{"formula": "interstitial H near the interface of amorphous La2O3 on amorphous SiO2", "case": "2.4 Å into the amorphous SiO2 from interface 1, bonded to 1 O at charge +1, bonded to 1 Si at charge -1", "xc": "r2SCAN", "remark": "one site in one model; includes a wider rearrangement of the stack; not converged with the cell's size; the same calculation in HSE06 missed its lab check", "defect level (+1/-1) above EV of a-La2O3 [eV]": 1.94}